DFT results

With HSE06, we obtain for the (V_O + Si_Zr) complex in m-zirconia (charge +1, spin 1/2, on the O site with 3 Zr at a mean 2.09 Å, about C1 symmetry, nucleus: Zr with 6 O at 2.04 to 2.35 Å, 3.82 Å from the atom with the most spin) (remark: not checked against measurements; this charge is never the stable one) a quadrupole coupling eQVzz/h of ⁹¹Zr of -59.8 MHz and a field-gradient asymmetry η of 0.33.